Calculated properties

[r2SCAN] Rb2GeSeTe in P21/m: formation energy = -0.87 eV per atom
[PBEsol] Mg4SnSe2Te3 in R3m: formation energy = -0.84 eV per atom
[r2SCAN] ordered ZrTe0.5Se0.5 in Imma: formation energy = -1.19 eV per atom
[rMS-RPBEl] Al3BN2As2 in P3m1: formation energy = -0.45 eV per atom